Computed values

CaTi2Ir2 (I4/mmm) / r2SCAN meta-GGA / field gradient Vzz (Ca) 1.63 ×10²¹ V/m² / field gradient's asymmetry (Ca) 0.00 / quadrupole coupling size (Ca) 1.60 MHz / highest NQR line (Ca) 0.344 MHz / field gradient Vzz (Ti) 3.50 ×10²¹ V/m² / field gradient's asymmetry (Ti) 0.00